The band of the antisymmetric Ru-C stretch of C bonded to O and Ru (one mode per cell) at the reacting site before the step O-Ru(C5H5)(CO)2* + H2O → O-Ru(OH)(CO)2* + CpH (earlier: RuCpEt(CO)2 binds at O-H and loses Et as C2H6) on α-cristobalite SiO2(101) with 4.9 single silanols per nm² (1.6 nm² cell) was studied in rev-vdW-DF2 (remark: such values missed their lab check in r2SCAN+rVV10), where its ω$_{harm}$ equals 490 cm^-1.